DFT results

According to r2SCAN, an As-vacancy defect close to the Al2O3-on-InAs(001) interface (InAs termination: In) (8.2 Å into the InAs from interface 2, the lower cation-terminated (001) face of InAs against Al2O3, at a site bonded to 4 In) (remark: one site in one model; one charge is only metastable; a charge may be bound only by the small cell; the same calculation in HSE06 missed its lab check) has an E(-1/-2) − E_V, with E_V of InAs of 1.01 eV. According to HISS, V_In near the HfO2/In-terminated InAs(001) interface (6.7 Å into the InAs from interface 2, the lower cation-terminated (001) face of InAs against HfO2, at a site bonded to 4 As) (remark: one site in one model; one charge is only metastable; the defect moves or rebonds away from this site; the same calculation in HSE06 missed its lab check) has an E(+3/+2) − E_V, with E_V of InAs of 0.72 eV, an E(+2/+1) − E_V, with E_V of InAs of -0.04 eV, an E(+1/0) − E_V, with E_V of InAs of 1.04 eV and an E(+1/-3) − E_V, with E_V of InAs of 0.72 eV.